- C<sub>14</sub>H<sub>13</sub>BrF<sub>4</sub>N<sub>2</sub>O [P-1]: r2SCAN+rVV10 calculated band gap 3.11 eV
- RbCrF5 [Pmc21]: HSE06 calculated band gap 3.39 eV
- Ac3Al2MoO9 [P-3m1]: HSE06 calculated band gap 2.61 eV
- Cs<sub>3</sub>ScU<sub>2</sub>Te<sub>6</sub> [C2/m]: HSE06 calculated band gap 1.16 eV
- ordered K<sub>0.5</sub>Na<sub>0.5</sub>NbO<sub>3</sub> [Pm]: HSE06 calculated band gap 3.35 eV
- C<sub>24</sub>H<sub>30</sub>CdN<sub>4</sub>O<sub>10</sub>S<sub>2</sub> [C2]: HSE06 calculated band gap 5.14 eV
- CsLaHgS<sub>3</sub> [Cmcm]: HSE06 calculated band gap 2.96 eV
- Rb<sub>2</sub>NaTmCl<sub>6</sub> [Fm-3m]: GW (G₀W₀@r2SCAN) (remark: 4f levels left out) calculated band gap 8.33 eV
- PmBr<sub>2</sub>Cl [Cmcm]: r2SCAN+rVV10 (remark: 4f levels left out) calculated band gap 3.42 eV
- Tl2Ce2TiS6 [C2/m]: HSE06 calculated band gap 1.61 eV
- Ag<sub>2</sub>Au<sub>2</sub>In [C2/m]: r²SCAN calculated band gap 0.00 eV
- Co<sub>3</sub>Rh [Pmm2]: HSE06 calculated band gap 0.00 eV
- Rb2CePaS4 [P2/m]: HSE06 calculated band gap 0.00 eV
- Gd2Te3 [Pnma]: HSE06 calculated band gap 0.47 eV
- CeNp<sub>5</sub>S<sub>6</sub> [C2/m]: HSE06 calculated band gap 0.00 eV
- C<sub>32</sub>H<sub>26</sub>N<sub>2</sub>O<sub>2</sub>S<sub>4</sub> [P-1]: HSE06 calculated band gap 1.32 eV
- PuAgAsO [P4/nmm]: HSE06 calculated band gap 0.00 eV
- CaFeV(P<sub>2</sub>O<sub>7</sub>)<sub>2</sub> [P1]: r2SCAN+U calculated band gap 1.15 eV
- YRhPdSi<sub>2</sub> [I-4m2]: r²SCAN calculated band gap 0.00 eV
- Ba<sub>2</sub>PdPuO<sub>6</sub> [Fm-3m]: HSE06 calculated band gap 0.85 eV
- C<sub>19</sub>H<sub>15</sub>NO<sub>5</sub> [P-1]: HSE06 calculated band gap 4.04 eV
- Rb3Np3ZrS8 [R-3m]: r2SCAN+rVV10 calculated band gap 0.21 eV
- FrGeCl<sub>3</sub> [R3m]: HSE06 calculated band gap 2.62 eV
- RbBBr<sub>4</sub> [Pmn2<sub>1</sub>]: HSE06 calculated band gap 5.93 eV
- Rb<sub>3</sub>CdH<sub>5</sub> [I4/mcm]: r²SCAN calculated band gap 3.58 eV
- CoBiAs [P2<sub>1</sub>/c]: HSE06 calculated band gap 0.00 eV
- BaCe<sub>2</sub>FeS<sub>5</sub> [I4/mcm]: HSE06 calculated band gap 1.99 eV
- C15H12N4O [P-1]: HSE06 calculated band gap 3.21 eV
- molybdenum nitride trichloride [P-1]: HSE06 calculated band gap 2.69 eV
- BaCa<sub>2</sub>O<sub>3</sub> [P-3m1]: HSE06 calculated band gap 3.86 eV
- KTl2CrBr6 [R-3]: HSE06 calculated band gap 2.62 eV
- Ag<sub>3</sub>Rh<sub>2</sub>NpS<sub>6</sub> [C2/m]: HSE06 calculated band gap 0.90 eV